With r²SCAN, we obtain for interstitial O at the Σ7 (321)[-111] symmetric tilt grain boundary in bcc W (one O atom per 0.38 nm² of boundary, pulled along its normal at 0 K with the lateral lattice held, 60-site bicrystal 5.5 Å across at its narrowest with boundaries 13 Å apart, strain counted from the clean bicrystal's length, tension positive) (remark: not fully relaxed) a σ_n at ε = 15% of 16.2 GPa and a σ_n at ε = 18% of 16.4 GPa. With r²SCAN, we obtain for hexagonal Pd2Si (palladium silicide) (P-62m, hexagonal) (Fe2P-type structure, in tension along [0001], other stresses relaxed) (remark: this method missed its lab check; in r2SCAN an instability sets in before the peak) a theoretical tensile strength, taken at the first true-stress peak of 23.7 GPa and a σ_ideal/E of 0.338.